Simulation summary

We ran ΔSCF with r2SCAN on hexagonal boron nitride with substitutional carbon at B(-1,-1), B(0,0), B(1,1), N(-1,-1), N(-2,-2) and N(0,0), oxygen at N(-1,0) and beryllium at B(1,0) under an applied strain of (+0.5%, +0.5%) and found that its triplet energy relative to the ground state is 2.49 eV.